When O8P2Pb3 (C2/c) is measured, the density is 7.45 g/cm³. With vdW-DF3-opt2, we obtain for monoclinic O8P2Pb3 (C2/c) a density of 7.43 g/cm³ and an energy above competing phases of -13 meV/atom.
When HgIn2Se4 (tetragonal, I-4) is measured, the density is 6.331 g/cm³ (from X-ray lattice parameters). Calculations on HgIn2Se4 (I-42m) with r2SCAN yield a density of 6.08 g/cm³, an energy above competing phases of -27 meV/atom and a cohesive energy of 2.79 eV/atom.
With r2SCAN, we obtain for Au2MgS2 (P41212) a density of 6.94 g/cm³, an energy above competing phases of 22 meV/atom and a cohesive energy of 3.61 eV/atom.
Calculations on PbCl2-type HLaO with vdW-DF-cx yield a density of 6.00 g/cm³ and an energy above competing phases of -44 meV/atom.
Calculations on As4IKO6 (P6/mmm) with optB86b-vdW yield a density of 4.21 g/cm³ and an energy above competing phases of -46 meV/atom.
With r2SCAN, we obtain for BaC4CaN4O4 (I-4) a density of 2.40 g/cm³ and a cohesive energy of 5.82 eV/atom.
Calculations on Se3Ti (P21/m) with vdW-DF-cx yield a density of 4.89 g/cm³, an energy above competing phases of 107 meV/atom and a states at Fermi level of 0.43 per eV per atom.
Calculations on ZrTiAs (P4/nmm) with PBE yield a density of 6.66 g/cm³, an energy above competing phases of -73 meV/atom, a cohesive energy of 5.81 eV/atom and a states at Fermi level of 0.58 per eV per atom.
With PBE, we obtain for L10 NiZn (P4/mmm) a density of 8.53 g/cm³, an energy above competing phases of -80 meV/atom, a cohesive energy of 3.18 eV/atom and a states at Fermi level of 0.30 per eV per atom.
Experimentally, Ba2SmSbO6 (Fm-3m) has a density of 6.901 g/cm³. Calculations on Ba2SmSbO6 (Fm-3m) with r2SCAN yield a density of 6.85 g/cm³ and an energy above competing phases of -89 meV/atom.
As measured, Cl4Th (I41/a) has a density of 4.64 g/cm³ (tetragonal). As measured, Cl4Th (I41/amd) has a cohesive energy of 4.75 eV per atom (heats of formation). Calculations on Cl4Th (I41/a) with r²SCAN+rVV10 yield a density of 4.71 g/cm³, an energy above competing phases of -365 meV/atom and a cohesive energy of 4.91 eV/atom.
Calculations on Ba2Cl2O2Pd (I4/mmm) with r²SCAN+rVV10 yield a density of 5.64 g/cm³, an energy above competing phases of 26 meV/atom and a cohesive energy of 4.81 eV/atom.
With r2SCAN, we obtain for InAlSb2O8 (C2/c) a density of 6.49 g/cm³, an energy above competing phases of 23 meV/atom and a cohesive energy of 4.81 eV/atom.
With r²SCAN+D4, we obtain for PtTe5 (C2/m) a density of 7.97 g/cm³ and a states at Fermi level of 0.304 per eV per atom.
With r2SCAN, we obtain for F3Rh (R-3c) a density of 5.67 g/cm³, an energy above competing phases of -268 meV/atom and a cohesive energy of 3.83 eV/atom.
As measured, CdCrO4 (Cmcm) has a density of 4.5 g/cm³ (orthorhombic, 298 K). Calculations on alpha-CdCrO4 with r²SCAN+rVV10 yield a density of 4.52 g/cm³, an energy above competing phases of -96 meV/atom and a cohesive energy of 4.48 eV/atom.
Calculations on GdPd2Ga3 (P6/mmm) with r2SCAN yield a density of 9.19 g/cm³, an energy above competing phases of 11 meV/atom, a cohesive energy of 4.22 eV/atom and a states at Fermi level of 0.35 per eV per atom.
Calculations on CaYTi4Si2 (Amm2) with r2SCAN yield a density of 3.87 g/cm³, a cohesive energy of 4.72 eV/atom and a states at Fermi level of 0.687 per eV per atom.
Calculations on I3SbZn3 (R3m) with r²SCAN+D4 yield a density of 5.05 g/cm³ and an energy above competing phases of 101 meV/atom.
Measurements on Ca2Si (Pnma) find a density of 2.12 g/cm³ (X-ray). Calculations on Ca2Si (Fm-3m) with r²SCAN+rVV10 yield a density of 1.98 g/cm³ and a cohesive energy of 3.63 eV/atom.
In the lab, LiMn2O4 (spinel, Fd-3m) shows a density of 4.2 g/cm³ (theoretical density). With r²SCAN+U, we obtain for LiMn2O4 (P2/m) a density of 4.49 g/cm³ and an energy above competing phases of 105 meV/atom.
With r²SCAN+rVV10, we obtain for Ca2O6Sr (C2/c) a density of 3.68 g/cm³, an energy above competing phases of 25 meV/atom and a cohesive energy of 4.79 eV/atom.
With PBE, we obtain for LiPtAl2 (Fm-3m) a density of 7.53 g/cm³, an energy above competing phases of -114 meV/atom, a cohesive energy of 4.32 eV/atom and a states at Fermi level of 0.25 per eV per atom.
With r2SCAN, we obtain for GePtTa (Pnma) a density of 15.55 g/cm³, an energy above competing phases of 85 meV/atom, a cohesive energy of 6.28 eV/atom and a states at Fermi level of 0.45 per eV per atom.
Calculations on S4Tl2Zn3 (Ibam) with r2SCAN yield a density of 5.89 g/cm³, an energy above competing phases of 67 meV/atom and a cohesive energy of 3.00 eV/atom.
With r²SCAN+D4, we obtain for ClMoS3 (C2) a density of 3.67 g/cm³ and an energy above competing phases of 172 meV/atom.
In the lab, AsB (F-43m) shows a density of 5.22 g/cm³ (zincblende, 300 K). Calculations on c-AsB with r2SCAN yield a density of 5.20 g/cm³, an energy above competing phases of 19 meV/atom and a cohesive energy of 4.63 eV/atom.
Calculations on Cu2P2TlY (P-3m1) with BEEF-vdW yield a density of 6.53 g/cm³ and a states at Fermi level of 0.18 per eV per atom.
Calculations on melilite-type Ge2MgO7Sr2 with PBEsol yield a density of 4.29 g/cm³.
Calculations on YO (Fm-3m) with PBE yield a density of 6.21 g/cm³, a cohesive energy of 6.43 eV/atom and a states at Fermi level of 0.41 per eV per atom.
In the lab, Li3O4P (Pmn21) shows a density of 2.46 g/cm³ (lithiophosphate, measured specific gravity). With r2SCAN, we obtain for beta-Li3O4P a density of 2.51 g/cm³, an energy above competing phases of -151 meV/atom and a cohesive energy of 5.02 eV/atom.
In the lab, Be (Im-3m) shows a density of 1.806 g/cm³ (bcc, 1523 K). In the lab, Be (P63/mmc) shows a cohesive energy of 77 kcal/mol (heat of sublimation). Calculations on Be (Im-3m) with r2SCAN yield a density of 1.92 g/cm³, an energy above competing phases of 99 meV/atom, a cohesive energy of 3.70 eV/atom and a states at Fermi level of 0.11 per eV per atom.